Relaxed structures from a DFT study of the gas-phase ligand exchange In(CH3)3 + SnCl4 → In(CH3)2Cl + Sn(CH3)Cl3

They can include metastable forms and fragments. Learned potentials proposed many of the starting structures.

The products' complex (3 C, 4 Cl, 9 H, 1 In and 1 Sn atoms, singlet), relaxed in ωB97X-D3(BJ):
18
pbc="F F F"
In 0.826 0.45 -1.257
C 1.697 -1.431 -0.787
H 0.9 -2.16 -0.576
H 2.311 -1.818 -1.612
H 2.329 -1.328 0.107
C -0.475 -1.054 2.575
H 0.275 -1.474 1.892
H -1.032 -1.851 3.083
H 0.02 -0.387 3.292
C 0.699 1.948 -2.745
H 0.525 1.512 -3.739
H -0.134 2.62 -2.495
H 1.628 2.536 -2.776
Sn -1.83 0.083 1.442
Cl -3.798 -1.172 1.603
Cl -1.75 -0.165 -0.94
Cl 0.489 1.562 0.924
Cl -2.68 2.131 2.009
